Computed values

cubic AlNi in Pm-3m, #221, Hf_{Al} by RPBE (remark: not checked against measurements) => formation energy relative to that of Hf's most stable site (extreme Ni-rich limit, where a native defect costs no energy) 0.00 eV, formation energy relative to that of Hf's most stable site (extreme Al-rich limit, where a native defect costs no energy) 0.00 eV, formation energy relative to that of Hf's most stable site (chemical potentials midway between their two extremes) 0.00 eV